| compound | case | theory | remark | Bader effective charge of the reacting O atom at the reaction's saddle point [e] | Bader effective charge of the reacting Ti atom at the reaction's saddle point [e] | Bader effective charge of the reacting Cl atom at the reaction's saddle point [e] | Bader effective charge of the reacting H atom at the reaction's saddle point [e] |
|---|---|---|---|---|---|---|---|
| single-silanol-terminated (101) surface of α-cristobalite SiO2 with a hydroxyl density of 4.9 nm⁻² | etch step (*O)3TiF + HCl(g) → (*O)2TiClF···*OH (HCl adding across the Ti-O back bond; Ti in place of the reacting Si atom), in-plane cell area of 1.63 nm² | r2SCAN+rVV10 | charges from the smooth valence density | -1.42 | 2.33 | -0.58 | 0.52 |